formula	symmetry	case	theory	migration barrier for Mg by vacancies along the easiest path, by a learned potential [eV]
Ga$_{2}$MgGeN$_{4}$	I$\bar{4}$2m, no. 121	ion: Mg, by: vacancy, directions: 1	a learned potential (on structures that it relaxed and DFT didn't)	4.07